Computed values

[r²SCAN] chlorine replacing ruthenium at a Σ9 (221)/[11̄0] symmetrical tilt grain boundary in RuAl with the CsCl structure, with 1.25 solute atoms per square nanometre (remark: not checked against measurements): minimum E_seg with respect to an equivalent bulk RuAl site (negative if bound) = -1.84 eV